Calculated properties

Calculations on a silver interstitial (Ag_{i}) in ordered AlSb0.75As0.25 (P-43m) (chemically ordered alloy) with DD-RSH-CAM yield a nearest-neighbour distance dNN of Ag (neighbour: Al), charge +1 of 2.78 Å and a nearest-neighbour distance dNN of Ag (neighbour: Al), charge 0 of 2.80 Å.